Calculated properties

## InGaBi2 (space group P-4m2)
r²SCAN+rVV10 results
magnetization M: 0.0 μB per atom